Simulation summary

hybrid DFT (HSE06) run on monoclinic cesium potassium chromium telluride (CsK2Cr3Te6) (space group C2/m, #12) finished: highest spin moment of any atom = 3.425 Bohr magnetons